DFT results

With r2SCAN, we obtain for YP2O6F in Imma a net magnetization of 0.00 μB per atom.
With r2SCAN, we obtain for ThO (thorium oxide) in Fm-3m, #225 a formation energy per atom of -2.81 eV/atom.